First-principles data

We ran r2SCAN on an O atom (bonded to 1 In and 3 Zn; 3.26 Å from the defect) at an O vacancy (charge 0; the missing O was bonded to 2 In and 1 Zn; nearest metals Zn at 1.6 Å, In at 1.7 Å, In at 1.8 Å, In at 3.3 Å and Zn at 3.6 Å) in amorphous In-Zn mixed oxide with a molar In-to-Zn ratio of 1:2 (remark: such values missed their lab check; a learned potential made the glass) and found that its quadrupole coupling C_Q of ¹⁷O is -2.91 MHz and its field-gradient asymmetry η is 0.54.

We ran DD-r²SCAN on Pt on Si's site next to interstitial F in diamond cubic Si (space group Fd-3m) (net spin 0 μB at charge +1 and 1 μB at charge 0, in a metastable form at charge 0) (remark: it has rearranged away from the named sites) and found that its mass-weighted displacement ΔQ between the charge states (+1/0) is 1.73 amu^½ Å and its largest displacement of an atom between the charge states (+1/0) is 0.09 Å.

When the reaction O-Ti(C5Me5)(OMe)2* + O3 → O-Ti(OMe)2(C5Me5O3)* (oxidant's insertion; following O-H* + Ti(C5Me5)(OMe)3 → O-Ti(C5Me5)(OMe)2* + MeOH; the grafted Ti is bonded to one O of the surface) on α-cristobalite SiO₂(101) surface with a single-silanol density of 4.9 nm⁻² (1.63 nm² cell) is calculated with HSE06-D3(BJ)//r²SCAN+rVV10 (remark: not checked against measurements), the reaction energy (from the separated reactants to the product) is -0.88 eV.

We ran rev-vdW-DF2 on an ordered monolayer of the carboxylic acid C19H38O2 (R-COOH → RCOO* + H*, R = octadecyl, H* on a surface anion) on clean h-La₂O₃(0001) surface (3.74 molecules per nm², 2 per cell) (remark: this kind of calculation missed its lab check; such changes were mostly too negative; includes a rearrangement of the surface) and found that its change in work function on coating (the step in the vacuum level, with no band bending) is -0.98 eV.

We ran LAK on r²SCAN geometries on a Ga atom (bonded to 4 O at 1.81 to 1.88 Å) (the lower in coupling of 2 such) in amorphous Ga-Zn oxide (Ga:Zn = 1:1) (defect-free, quenched sample 5) (remark: such values missed their lab check; a learned potential made the glass) and found that its quadrupole coupling C_Q of ⁷¹Ga is -9.4 MHz.

When the etch step *OH + *OH → *O + H2O(g) (H2O forming from OH and a neighbouring OH; once the site has reacted with 2 HCl) on bare (-111) surface of monoclinic ZrO₂ (1.33 nm² cell) is calculated with r²SCAN+rVV10 (remark: not checked against measurements; other bonds change too; the initial surface may have a lower form), the reaction energy (to the separated products, at the best site found) is 1.35 eV.

We ran r2SCAN on La_Hf at the (-111) twin boundary in monoclinic HfO₂ (substituting for Hf 2.0 Å from the boundary plane, charge -1, one solute atom per 1.32 nm²) (remark: not checked against measurements; no finite-size charge correction; the two grains differ in potential) and found that its segregation energy from a substitutional site in bulk HfO2 (negative if bound) is -0.81 eV.

When an O-vacancy defect with NH added, near the a-La₂O₃/a-SiO₂ heterointerface (0.5 Å into the amorphous La2O3 from interface 1) is calculated with TASK (remark: one site in one model; the glass itself may hold the carrier; the passivant doesn't stay bonded at the defect; an unsure charge correction; its depth differs with its charge; the same calculation in HSE06 missed its lab check), the transition level above valence band of amorphous La2O3 (+3/0) is 0.89 eV.